Simulation summary

RPBE//r2SCAN+rVV10 run on W (110), bare, reaction Ta(NtBu)(NMe2)3 → C10H26N4Ta* + H* (by C-H scission; Ta(NtBu)(NMe2)3 = (tert-butylimido)tris(dimethylamido)tantalum), A = 1.13 nm² per cell (remark: r2SCAN+rVV10 missed its lab check on barriers) finished: activation barrier (from the adsorbed state) = 0.69 eV, transition-state energy (relative to the separated reactants) = 0.36 eV
rev-vdW-DF2//r2SCAN+rVV10 run on (111) surface of silicon with one F atop every top-layer Si atom, etch step (*Si)3SiF + HF(g) → (*Si)2SiF2 + *SiH (HF breaking the Si-Si back bond), surface area of 1.15 nm² per cell (remark: r2SCAN+rVV10 missed its lab check on barriers) finished: activation barrier (from the adsorbed state) = 1.56 eV, transition-state energy (relative to the separated reactants) = 1.47 eV, reverse barrier = 1.87 eV, overall barrier (largest rise from any state to a later one) = 1.56 eV
RPBE//r2SCAN+rVV10 run on amorphous SiO2 with an OH coverage of 4.1 nm⁻², etch step (*O)2Si(OH)2 + HF(g) → (*O)2SiF(OH) + H2O(g) (HF replacing OH), one Si at the site coordinated before the step to O at 1.60, 1.63, 1.64 and 1.64 Å, 1.45 nm² simulation cell (remark: r2SCAN+rVV10 missed its lab check on barriers; one patch of a glass that a learned potential made; one site of one small amorphous model; the surface is metastable, as it has a lower form) finished: activation barrier (from the adsorbed state) = 1.00 eV, transition-state energy (relative to the separated reactants) = 0.65 eV, reverse barrier (from the adsorbed products) = 0.44 eV
HSE06-D3(BJ)//r2SCAN+rVV10 run on pristine α-Al2O3(0001), reaction HfCl3* → HfCl2* + Cl* (further dissociation; following HfCl4 → HfCl3* + Cl*; the grafted Hf is bonded to three O of the surface), A = 1.37 nm² per surface cell (remark: not checked against measurements; a lower path may exist) finished: activation barrier (from the start of the path) = 2.66 eV, reverse barrier = 1.00 eV
r2SCAN+rVV10 run on clean cation-polar (A) GaAs(111)-2×2 surface, reaction CBr4(g) → CBr3* + Br* (dissociative adsorption; CBr3 goes to the As atom and Br to the Ga atom) at two bonded surface atoms (bare Ga and bare As), A = 1.66 nm² per surface cell (remark: this method missed its lab check on barriers) finished: activation barrier (from the adsorbed state) = 0.26 eV, transition-state energy (relative to the separated reactants) = -0.36 eV, overall barrier (largest rise from any state to a later one) = 0.26 eV
r2SCAN+rVV10 run on non-crystalline Zn2SiO4, reaction Si-O + HF → Si-F + H-O of one molecule with one Si-O bond, for cleavage of one typical Si–O bond of length 1.65 Å, Si center bound to 4 O, departing O bound to 1 Si and 2 Zn, angles at O of 117° and 134° to the bond (remark: barely checked against measurements; a learned potential made the glass; other bonds change too; probably about 0.2 eV too low, to judge by coupled cluster on molecules; the search is unsure in glasses with a metal; the highest of 3 saddles; includes the molecule's move from another atom, where it may react more easily) finished: activation barrier (from the molecule's lowest state beside the bond) = 1.00 eV
RPBE//r2SCAN+rVV10 run on bare β-Si3N4(0001), etch step *Si + *NH2 + HCl(g) → *Si-Cl + NH3(g) (HCl turning NH2 into NH3; once the site has reacted with 2 HCl), 1.50 nm² cell (remark: not checked against measurements; the surface is metastable, as it has a lower form) finished: activation barrier (from the adsorbed state) = 0.58 eV, transition-state energy (relative to the separated reactants) = 0.44 eV, reverse barrier (from the adsorbed products) = 1.97 eV, overall barrier (largest rise from any state to a later one, desorption included) = 1.10 eV
rev-vdW-DF2//r2SCAN+rVV10 run on H/Si(110) surface, H-covered everywhere but the reaction site, reaction Cl* + H* → HCl(g) (recombinative desorption) at two bonded surface atoms (Ge-Cl and Ge-H), A = 1.25 nm² per surface cell (remark: r2SCAN+rVV10 missed its lab check on barriers) finished: activation barrier = 1.79 eV, reverse barrier (from the adsorbed products) = 0.17 eV, overall barrier (largest rise from any state to a later one, desorption included) = 1.87 eV
r2SCAN+rVV10 run on bare amorphous InGaZnO4, reaction HfCl3* → HfCl2* + Cl* (further dissociation; following HfCl4 → HfCl3* + Cl*; the grafted Hf is bonded to three O of the surface), 1.16 nm² cell (remark: not checked against measurements; one patch of a glass that a learned potential made; other bonds change too) finished: activation barrier = 0.29 eV, reverse barrier = 0.01 eV
RPBE//r2SCAN+rVV10 run on bare Al(111), reaction MoF6 → MoF5* + F* (dissociative adsorption), 1.10 nm² cell (remark: r2SCAN+rVV10 missed its lab check on barriers; a barrierless path may exist) finished: activation barrier (from the adsorbed state) = 0.38 eV, transition-state energy (relative to the separated reactants) = -1.84 eV, reverse barrier = 0.16 eV
rev-vdW-DF2 on r2SCAN+rVV10 geometries run on amorphous SiO2 with one OH group to six Si (modelled as Si36O75H6), reaction Si-OH + H2 → Si-H + H2O of one molecule with one Si-OH bond, at the bond with the lowest transition state found (remark: barely checked against measurements; the glass is a bond-switching model; probably about 0.2 eV too low, to judge by coupled cluster on molecules) finished: activation barrier (from the molecule's lowest state beside the bond) = 2.04 eV
rev-vdW-DF2//r2SCAN+rVV10 run on Cu2O(100) with 5.6 bridging OH per 100 Å² (model for the native oxide on copper), reaction C3H9Si* + H2O → C3H10OSi + H* at a full inhibitor layer of (dimethylamino)trimethylsilane (bound by SiMe3(NMe2) + H* → SiC3H9* + C2H7N; 2.8 per nm²), A = 1.43 nm² per cell (remark: r2SCAN+rVV10 missed its lab check on layers' densities and losses) finished: activation barrier (from the adsorbed state) = 1.21 eV, transition-state energy (relative to the separated reactants) = 1.11 eV, reaction energy (from the separated reactants to the adsorbed products) = -0.33 eV, reaction energy (from the separated reactants to the separated products) = 0.40 eV, desorption energy of the gaseous product = 0.73 eV
RPBE//r2SCAN+rVV10 run on clean silicon (001) 2×1 surface with one gallium atom in the nearest like top-layer site not bonded to the site, reaction PH3(g) → PH2* + H* (dissociative adsorption) at the two atoms of one dimer (bare Si and bare Si), A = 2.36 nm² per surface cell (remark: r2SCAN+rVV10 missed its lab check on barriers; the adsorbed state is at another site) finished: activation barrier (from the adsorbed state) = 0.73 eV
RPBE//r2SCAN+rVV10 run on amorphous AlOF, ligand transfer F* + HCl → Cl* + HF, which hands Cl to a top Al atom (originally bonded to 4 F and 2 O), 1.39 nm² cell (remark: r2SCAN+rVV10 missed its lab check on barriers; a higher saddle may lie on the way; one site of one small amorphous model; the barrier may be largely the molecule's release from another site; the saddle may be that of another motion; the starting site has a lower form) finished: activation barrier (from the adsorbed state) = 0.86 eV, transition-state energy (relative to the separated reactants) = 0.99 eV, reverse barrier (from an intermediate) = 0.62 eV, overall barrier (largest rise from any state to a later one, desorption included) = 0.99 eV
RPBE//r2SCAN+rVV10 run on GaN(10-10) surface passivated with one fluorine atom on every top-layer gallium and one hydrogen atom on every top-layer nitrogen, etch step *NH + HBr(g) → Br (on 1 Ga) + *NH-H (HBr splitting its H-Br bond), simulation cell of 0.99 nm² (remark: not checked against measurements) finished: activation barrier (from the adsorbed state) = 2.14 eV, transition-state energy (relative to the separated reactants) = 2.14 eV, reverse barrier = 0.51 eV
r2SCAN+rVV10 run on F-covered monoclinic ZrO2(-111), 18.0 F atoms/nm², ligand transfer F* + AlCl(CH3)2 → Cl* + AlF(CH3)2, which hands Cl to a top Zr atom (originally bonded to 5 F and 3 O), surface area of 1.33 nm² per cell (remark: this method missed its lab check on barriers; a higher saddle may lie on the way; the barrier may be largely the molecule's release from another site; the starting site has a lower form; the surface is metastable, as it has a lower form) finished: activation barrier (from the adsorbed state) = 0.79 eV, transition-state energy (relative to the separated reactants) = -0.67 eV, reverse barrier (from the adsorbed products) = 0.75 eV
HSE06-D3(BJ)//r2SCAN+rVV10 run on otherwise H-saturated Ge(001)(2×1), reaction Ge2H6(g) → GeH3* + GeH3* (dissociative adsorption) at the two atoms of one dimer (bare Ge and bare Ge), A = 2.56 nm² per surface cell (remark: r2SCAN+rVV10 missed its lab check on barriers) finished: activation barrier (from the adsorbed state) = 0.98 eV, transition-state energy (relative to the separated reactants) = 0.25 eV, overall barrier (largest rise from any state to a later one) = 0.98 eV
optB88-vdW//r2SCAN+rVV10 run on amorphous HfO2 with 6.7 OH/nm², reaction MoCl5 → MoCl4* + Cl* at a full inhibitor layer of 3-hexyne (bound by hexyne + H* → C6H11*; 2.5 per nm²), A = 1.19 nm² per cell (remark: not checked against measurements; an unconfirmed saddle; includes a rearrangement of the surface; one patch of a glass that a learned potential made; the adsorbed precursor is ionized, so this holds only at about one per cell) finished: activation barrier (from the adsorbed state) = 1.00 eV
RPBE//r2SCAN+rVV10 run on Ru (0001), bare, reaction Hacac → C5H7O2* + H* (by C-H scission; Hacac = acetylacetone (enol)), A = 1.01 nm² per cell (remark: r2SCAN+rVV10 missed its lab check on barriers) finished: activation barrier (from the adsorbed state) = 0.05 eV, transition-state energy (relative to the separated reactants) = 0.49 eV
RPBE//r2SCAN+rVV10 run on stepped 4H-SiC(000-1) surface with bilayer steps, H-terminated except at the reaction site, reaction Br* + H* → HBr(g) (recombinative desorption) at an atom of a step's edge and a top atom bonded to it (Si-Br and C-H), A = 2.62 nm² per surface cell (remark: r2SCAN+rVV10 missed its lab check on barriers; the saddle may be that of another motion) finished: activation barrier = 3.29 eV, reverse barrier (from the adsorbed products) = -0.01 eV, overall barrier (largest rise from any state to a later one, desorption included) = 3.30 eV
rev-vdW-DF2//r2SCAN+rVV10 run on a-MoO3 surface (4.1 OH nm⁻²) representing the native oxide of molybdenum, reaction O-H* + MoO2Cl2 → O-MoO2Cl* + HCl, A = 1.46 nm² per cell (remark: r2SCAN+rVV10 missed its lab check on barriers; from a constrained structure, not a true saddle; one patch of a glass that a learned potential made) finished: activation barrier (from the adsorbed state) = 0.92 eV, transition-state energy (relative to the separated reactants) = 0.16 eV
RPBE//r2SCAN+rVV10 run on bare TiN(100), reaction Si(nPr)(OMe)3 → Si(nPr)(OMe)2* + OMe* (Si(nPr)(OMe)3 = trimethoxy(propyl)silane), 1.16 nm² cell (remark: r2SCAN+rVV10 missed its lab check on barriers; crowded by its periodic images) finished: activation barrier (from the adsorbed state) = 0.70 eV, transition-state energy (relative to the separated reactants) = 1.16 eV
r2SCAN+rVV10 run on amorphous WO3, OH coverage 4.1 nm⁻² (native WOx model), reaction Mo(C6H6)2 → Mo(C6H6)* + C6H6, A = 1.46 nm² per cell (remark: this method missed its lab check on barriers; a lower path may exist; an electron probably moves on adsorption; from a constrained structure, not a true saddle; may be too low, as electrons probably enter the slab's coarsely sampled conduction band; one patch of a glass that a learned potential made; the adsorbed molecule is an ion) finished: activation barrier (from the adsorbed state) = 1.22 eV
ωB97M-V//r2SCAN+rVV10 run on hydroxylated anatase TiO2(001) surface with a terminal OH density of 4.7 nm⁻², reaction O-H* + MoO2Cl2 → O-MoO2Cl* + HCl (first ligand exchange), A = 1.28 nm² per surface cell (remark: r2SCAN+rVV10 missed its lab check on barriers; a more strongly bound state lies off this path) finished: activation barrier (from the adsorbed state) = 0.56 eV, overall barrier (largest rise from any state to a later one, desorption included) = 0.71 eV
r2SCAN on r2SCAN+rVV10 geometries run on a-SiBCN (8 at.% H, Si28B24N54C8H10 supercell), reaction B-N + NH3 → B-NH2 + H-N of one molecule with one B-N bond, at a representative 1.58 Å B–N bond, attacked B coordinated by 3 N, leaving N by 3 B and 1 Si at 103°, 106° and 136° to the bond (remark: barely checked against measurements; the glass is a bond-switching model; other bonds change too; this glass's gap and easiest reactions may be those of defects; probably about 0.2 eV too low, to judge by coupled cluster on molecules; includes the molecule's move from another atom, where it may react more easily) finished: activation barrier (from the molecule's lowest state beside the bond) = 2.11 eV
r2SCAN on r2SCAN+rVV10 geometries run on hydrogenated amorphous silicon carbonitride (a-SiCN:H, 21 at.% H, Si46N32C26H28 cell), reaction Si-H + NH3 → Si-NH2 + H2 of one molecule with one Si-H bond, at the bond giving the lowest saddle point located (remark: barely checked against measurements; the glass is a bond-switching model; this glass's gap and easiest reactions may be those of defects; probably about 0.2 eV too low, to judge by coupled cluster on molecules) finished: activation barrier (from the molecule's lowest state beside the bond) = 1.02 eV
r2SCAN+rVV10 run on clean InN(10-10) surface, reaction Al(CH3)3(g) → Al(CH3)2* + CH3* (dissociative adsorption; Al(CH3)2 goes to the N atom and CH3 to the In atom) at two bonded surface atoms (bare In and bare N), A = 1.61 nm² per surface cell (remark: this method missed its lab check on barriers; no saddle was found; the barrier from the intact adsorbed state is unknown) finished: activation barrier (from the start of the path) = 0.00 eV